First-principles data

CaAg2Au4Sn (R-3m) | r²SCAN | colour CIELAB (L*): 88 | colour CIELAB (a*): -1 | colour CIELAB (b*): -1 | colour CIELAB (C*): 1